Simulation summary

Task: estimate the r²SCAN+rVV10 result for B1 Cs1 P2 Rb2 (C2/c, no. 15).
Answer: electrons per atom (filled shells, Cs 5p) 5.9, band centre from the valence band top (filled shells, Cs 5p) -9.02 eV, electrons per atom (filled shells, Rb 4p) 6.0, band centre from the valence band top (filled shells, Rb 4p) -11.67 eV, electrons per atom (filled shells, B 2p) 2.6 and electrons per atom (filled shells, P 3p) 4.2